Calculated properties

Calculations on the transition state of the gas-phase reaction Al(CH3CH(CH3)O)(CH3)2 + cyclo[CH2SiH2CH2SiH2] → Al(CH2SiH2CH2SiH2CH3)(CH3CH(CH3)O)(CH3) (singlet path; second reactant: a molecular model of a carbosilane ring of two Si; surface modeled: a low-k organosilicate) with ωB97X-D3(BJ) (remark: another of the model's groups binds in the highest saddle, which may lie too low) yield a Al-C distance (breaking bond) of 2.05 Å, a Al-C Mayer bond order (breaking bond) of 0.64, a Si-C distance (breaking bond) of 2.26 Å, a Si-C Mayer bond order (breaking bond) of 0.48, a Al-C distance (forming bond) of 2.07 Å and a Al-C Mayer bond order (forming bond) of 0.62. With ωB97X-D3(BJ), we obtain for gaseous Al(tBu)⁺ (doublet, cation of: (tert-butyl)aluminium) a Al-C distance (center to ligand) of 2.180 Å.